Computed values

3C-SiC in F-43m, C on Si's site next to C on Si's site, 3C polytype, charge +1, Cs symmetry
functional: r²SCAN
⟨d(C–C)⟩ over 3 neighbours, defect's C with the shorter nearest C separation: 1.538 Å
bond length C–C, 4th shortest at the defect: 1.573 Å
net spin magnetic moment: 1 Bohr magnetons